DFT results

When mixed-valence perovskite AuCsI3 is calculated with HSE06@PBE, the computed minimum direct band gap is 1.155 eV. Experimentally, AuCsI3 (I4/mmm) has a band gap of 1.31 eV (mixed-valence double perovskite, direct).